DFT results

SiH2I2* → SiHI2* + H* on the Si-terminated Mo3Si(110) surface with 3.7 N(CH3)2/nm² preadsorbed, lateral cell area: 1.35 nm²
functional: RPBE//rev-vdW-DF2
remark: the layer rearranges into a higher form than its reference, and a lower one may exist; the search may have missed a lower arrangement of the layer; the reactant is unbound in this method, so this means little
forward barrier E_a,fwd, referenced to the adsorbed reactant: 0.35 eV

reaction PtCl2(CO)2* → PtCl2(CO)* + CO* on Si-terminated PtSi(011) (axes b < a < c) precovered with 15.8 Si per nm², lateral cell area: 1.58 nm²
functional: optB88-vdW//rev-vdW-DF2
remark: the same calculation in rev-vdW-DF2 missed its lab check on clean surfaces' barriers; the surface itself rearranges; an adsorbed state may be short-lived; the search may have missed a lower arrangement of the layer; only an estimate, as no saddle converged
forward barrier E_a,fwd, referenced to the adsorbed reactant: 0.49 eV